Formula & Space group & System & Method & Electronic density of states near the Fermi level (within about 0.4 eV) [states/eV per atom] \\
\hline
CoAl2 & P4/mmm & Si substituting for Al, 1 in 16 & rev-vdW-DF2 & 0.469 \\
ScB4 & P4/mbm & Nb substituting for Sc, 1 in 8 & HSE06 & 0.111 \\